## NbPt9Zn2 [P4/mmm, no. 123], point defect V_Pt^{0} (site 4 of 4), periodic cell with 24 atoms
HSE06 results
electronic density of states near the Fermi level (within about 0.4 eV): 0.504 states/eV per atom

## TiPd2Zn [I4/mmm, no. 139]
r2SCAN results
remark: doubtful: the average over energy may be far from the value at the Fermi level itself, and can even change the other way
electronic density of states near the Fermi level (within about 0.4 eV): 0.721 states/eV per atom